At the HSE06 ΔSCF level, a Si atom (bonded to 4 Si at 2.35 to 2.54 Å; 4.2 Å from the defect's centre; 6.6 Å into the Si from the other interface) at interstitial H (charge -1; 8.9 Å into the Si from the interface) in a stack of SiO₂-covered Si(001) (remark: atoms' shifts narrowly missed their lab check; one small model of the interface; the frozen core made Si's shifts 12% too large in test molecules) shows an EB(Si 2p, with defect) − EB(Si 2p, same atom without defect) of -0.78 eV.